Computed values

At the DFT (PBEsol) level, MnFe2PdPt2 (P4mm) (remark: not the ground state) shows a vt (polycrystal) of 2.619 km/s and a Debye temperature from elastic wave velocities of 364.5 K.

At the r2SCAN meta-GGA level, AuAgK₂Se₂ (C2/m) shows a vt (polycrystal) of 1.311 km/s and a Debye temperature from elastic wave velocities of 141.0 K.